DFT results

Formula  Case  Method  Remark  Isotropic N-14 hyperfine coupling constant of the atom with the largest spin density, charge state +3 [MHz]
N_O near the a-Al2O3/a-InGaZn4O7 interface  6.4 Å into the amorphous InGaZn4O7 from interface 1, at a site bonded to 1 Ga + 1 In + 2 Zn  HSE06 hybrid DFT  one site in one model; this method missed its lab check  21.8
an O vacancy with added NH near the interface of amorphous HfO2 on monolayer WS2  1.1 Å into the amorphous HfO2 from interface 1  HSE06+D3(BJ)  one site in one model; the passivant doesn't stay bonded at the defect; this method missed its lab check  25.1